Simulation summary

Calculations on the loss of one H atom from adsorbed NH2NH to the Rh(111) surface, leaving NHNH* and H*, at a fluorine precoverage of 11.9 atoms per nm² (supercell area of 1.01 nm²) with optB88-vdW//rev-vdW-DF2 (remark: the same calculation in rev-vdW-DF2 missed its lab check on clean surfaces' barriers; the barrier may be too high, as the path starts above the reactants' lowest state) yield an activation energy (E_a) relative to the adsorbed reactant state of 2.93 eV, a reverse activation barrier from the separately adsorbed products of 1.60 eV and a change in transition-state energy from the clean surface, with both energies relative to the gas of 0.99 eV.
With RPBE//rev-vdW-DF2, we obtain for the reaction Ti(CH3CH(CH3)O)2* → Ti(CH3CH(CH3)O)(CH3C(CH3)O)* + H* on N/Ti-terminated TiN(100) (remark: the barrier may be too low, as DFT didn't follow the whole path; the top lies below the separated reactants or products) an activation energy (E_a) relative to the adsorbed reactant state of 0.88 eV.
Calculations on the reaction CH3OH* → CH3* + OH* on Al/Rh-terminated RhAl(110) with r²SCAN+rVV10//rev-vdW-DF2 (remark: the same calculation in rev-vdW-DF2 missed its lab check) yield an activation energy (E_a) relative to the adsorbed reactant state of 1.48 eV and a transition-state energy referenced to the vapour-phase reactant of 0.70 eV.
With rev-vdW-DF2, we obtain for the reaction Mo(C6H6)* → Mo(cyclo[CCHCHCHCHCH])* + H* on Si-terminated tetragonal MoSi2(112) (remark: this method missed its lab check) an activation energy (E_a) relative to the adsorbed reactant state of 1.92 eV.
Calculations on dissociation of adsorbed N(CH3)2 into CH3NCH2* and H* on Si-terminated C54 TiSi2(111) with optB88-vdW//rev-vdW-DF2 (remark: the same calculation in rev-vdW-DF2 missed its lab check) yield an activation energy (E_a) relative to the adsorbed reactant state of 1.29 eV.
Calculations on SiF2CH3(ads) → SiFCH3(ads) + F(ads) on the Ir(111) surface with rev-vdW-DF2 (remark: this method missed its lab check) yield an activation energy (E_a) relative to the adsorbed reactant state of 1.38 eV.
With rev-vdW-DF2, we obtain for the reaction CH2NH* → CHNH* + H* on Si-terminated TaSi2(10-12) (remark: this method missed its lab check; the surface itself rearranges) an activation energy (E_a) relative to the adsorbed reactant state of 0.82 eV.
Calculations on CH2C(OH)CHCO(ads) → CH2C(O)CHCO(ads) + H(ads) on the Ru(0001) surface with r²SCAN+rVV10//rev-vdW-DF2 (remark: the same calculation in rev-vdW-DF2 missed its lab check) yield an activation energy (E_a) relative to the adsorbed reactant state of 0.51 eV and a transition-state energy referenced to the vapour-phase reactant of -3.49 eV.